First-principles data

formula & symmetry & functional & result \\
\hline
cubic KTl$_{3}$Br$_{4}$ & No. 221 & hybrid DFT (HSE06) & theoretical least direct gap 2.67 eV \\
orthorhombic Zn$_{2}$NI & No. 62 & hybrid DFT (HSE06) & theoretical least direct gap 2.99 eV \\
Li4Ni3F12 & P-1 & r2SCAN+U & theoretical least direct gap 1.04 eV \\
tetragonal SrCN$_{2}$ (strontium cyanamide) & No. 140 & hybrid DFT (HSE06) & theoretical least direct gap 4.47 eV; density 3.78 g/cm³; energy above competing phases 63 meV/atom \\
tetragonal Ca$_{2}$AlNbO$_{6}$ & No. 87 & r2SCANh & theoretical least direct gap 4.76 eV; density 4.46 g/cm³; energy above competing phases 14 meV/atom \\
tetragonal Tl$_{3}$CdF$_{5}$ & No. 129 & hybrid DFT (HSE06) & theoretical least direct gap 3.99 eV \\
orthorhombic Li$_{2}$MnSnSe$_{4}$ & No. 31 & DFT (r2SCAN) & theoretical least direct gap 1.72 eV \\
orthorhombic BeMnAl$_{2}$O$_{6}$ & No. 31 & r2SCAN+U & theoretical least direct gap 2.62 eV \\
orthorhombic K$_{2}$PdBi$_{2}$ & No. 63 & r2SCAN+rVV10 & theoretical least direct gap 0.47 eV \\
monoclinic LiCuF$_{4}$ & No. 14 & hybrid DFT (HSE06) & theoretical least direct gap 3.49 eV \\
orthorhombic KPF$_{6}$ (potassium hexafluorophosphate) & No. 36 & hybrid DFT (HSE06) & theoretical least direct gap 10.08 eV \\
monoclinic VTcCl$_{6}$ & No. 5 & HSE06+D3 & theoretical least direct gap 1.76 eV; density 3.44 g/cm³ \\
hexagonal NaTaSe$_{2}$ & No. 194 & hybrid DFT (HSE06) & theoretical least direct gap 1.65 eV \\
rhombohedral Cu$_{3}$BSe$_{3}$ & No. 146 & hybrid DFT (HSE06) & theoretical least direct gap 1.28 eV \\
AgScS2 & R3m & DFT (r2SCAN) & theoretical least direct gap 2.28 eV \\
monoclinic Li$_{4}$(PO$_{4}$)F & No. 4 & hybrid DFT (HSE06) & theoretical least direct gap 8.27 eV \\